* Na4Pd2O [I4/mmm, no. 139]: r2SCAN formation energy -0.6 eV per atom
* Ag2CuO4 [P-1, no. 2]: r2SCAN+U incompressibility 76 GPa
* Rb2BaSnTe4 [P212121, no. 19], temperature: 300: Boltzmann equation in r2SCAN+rVV10 mean phonon Γ/ω (r2SCAN+vdW, 300 K) 8.4 %
* LiMoO2 [P-1]: phonons at Γ and the response to a field (r2SCAN) static dielectric constant εs (AMSET input) 18.4, effective energy of the polar optical phonons 63 meV
* ordered MgSn0.5Ge0.5N2 [Pmn21, no. 31]: Boltzmann equation in r2SCAN coherence fraction κC/(κP + κC) at room temperature from r2SCAN BTE calculations 0.33 %, κph anisotropy ratio (max/min, 300 K, r2SCAN-BTE) 1.40, minimum over directions of the lattice thermal conductivity κl at room temperature from r2SCAN Boltzmann transport 42.26 W m-1 K-1, mean ratio of phonon line width to phonon frequency at room temperature (DFT-BTE, r2SCAN) 0.39 %, orientation-averaged phonon thermal conductivity at room temperature from r²SCAN Boltzmann transport calculations 52.08 W m-1 K-1, direction-averaged κL (r2SCAN, 300 K, 20 nm grains) 7.3 W m-1 K-1
* HgCdZn [I4mm, no. 107]: r2SCAN+rVV10, from the Fermi surface mean plasma frequency 7.92 eV
* Sc3ZrC2N2 [P4/mmm]: r2SCAN magnetization M 0.0 μ_B/atom
* Cs2SmReN4 [P21/m, no. 11]: r2SCAN r2SCAN electronic dielectric constant 4.68
* Ag9Si2O8(NO3) [P1]: BSE on r2SCAN N K-edge linear dichroism 20.16 Mb, energy of the first N K-edge peak below the conduction band minimum (BSE) 2.8 eV
* ScHS [P63/mmc, no. 194]: r2SCAN ρ 3.43 g/cc, cohesive energy per atom 4.62 eV per atom
* AuGaTe2(010) surface [Ibam, no. 72]: r2SCAN IP 5.4 eV
* Cu2CdSiTeSe3 [Cm, no. 8]: r2SCAN+rVV10 ρ 5.61 g/cc, formation energy ΔEcp relative to the most competing phases 18 meV atom⁻¹, cohesive energy per atom 3.51 eV per atom
* MgAl2HfN4 [Pc]: HSEsol formation energy -1.5 eV per atom
* BaSnGeSbAs [R3m, no. 160]: r2SCAN LTC in the direction of easiest heat flow at room temperature from the phonon Boltzmann equation at the r2SCAN level 2.60 W m-1 K-1
* Mg2SbN [P63/mmc, no. 194]: r2SCAN transport spin polarisation Pt (negative for minority spin) 0.00 %, lowest Drude plasma frequency in any crystal direction 0.11 eV, largest plasma energy ħω_p along any direction 7.95 eV, ρλ product 19.7 10⁻¹⁶ Ω m², (ρλ)_min (best transport axis) 13.2 10⁻¹⁶ Ω m², r.m.s. velocity on the Fermi surface 16.91 10⁵ m/s
* HfB2O5 [P31, no. 144]: r2SCAN magnetization M 0.0 μ_B/atom